Calculated properties

Q: What does PBEsol give for the (100) surface of Y$_5$SnSe$_4$ [I4/m] (4.6 Å film)?
A: The surface energy per unit area is 0.92 J/m^2.